{"compound": "(101) surface of α-cristobalite SiO2 with 4.9 Q³ silanols/nm²", "system": "band of the O-H stretch of OH bonded to Si and Sn (one mode per cell) at the reacting site before the step Sn-O-H* + HfCl4 → Sn-O-HfCl3* + HCl (earlier: SnCl4 binds at O-H and loses Cl as HCl, then H2O replaces the grafted group's Cl with OH, releasing HCl (three times)), 1.6 nm² supercell", "method": "r2SCAN+rVV10", "remark": "not checked against measurements", "IR intensity per cell with the field normal to the surface [km/mol]": 11}
{"compound": "H-covered Si(001)-2×1", "system": "band of the Sn-H stretch of SnH bonded to three Si (one mode per cell) at the reacting site before the step H* + H* → H2(g) (at neighbouring atoms of two dimers in one row (Si-H and Sn-H)), 2.4 nm² cell", "method": "r2SCAN+rVV10", "remark": "not checked against measurements", "IR intensity per cell with the field normal to the surface [km/mol]": 45}
{"compound": "β-Si3N4(0001) with 6.0 NH2/nm² and 6.0 NH/nm²", "system": "band of the twist of NH2 bonded to two Si (mixed with the Mo-N stretch of N bonded to Mo and Si; one mode per cell) at the reacting site after the step N-MoF5* + NH3 → N-MoF4(NH2)* + HF (earlier: MoF6 binds at N-H and loses F as HF; one surface proton had also moved), 1.5 nm² supercell", "method": "rev-vdW-DF2", "remark": "not checked against measurements; the product may have lower forms", "IR intensity per cell with the field normal to the surface [km/mol]": 11}